DFT results

Within PET-OMat-S (machine-learned potential), tetragonal LiAgIn2Se4 [I-4, no. 82] is found to have an average volume per atom of 28.0 Å³/atom.

Within r²SCAN, monoclinic YIn2Al2N5 [Cm, no. 8] is found to have a calculated lowest direct band-gap energy E_dir of 1.712 eV.

triclinic CoZnTi2O6 [P1, no. 1] was studied in r²SCAN, where its largest local spin magnetic moment μ_spin equals 2.670 μ_B.

Within LDA, trigonal In2AlAs3 [P3m1, no. 156] is found to have an elastic Debye temperature θ_D of 279.7 K.